DFT results

r2SCAN+rVV10 gives monoclinic W3Te2Se4 in C2/m an atomic volume of 23.3 Å³ per atom.
r2SCAN predicts that orthorhombic Al3PtNi2 in Cmmm has an atomic volume of 14.9 Å³ per atom.
r2SCAN predicts that orthorhombic In2Ca8O11 in Cmcm has an atomic volume of 13.4 Å³ per atom.
PBEsol gives cubic Ti7N8 in P-43m an atomic volume of 9.8 Å³ per atom.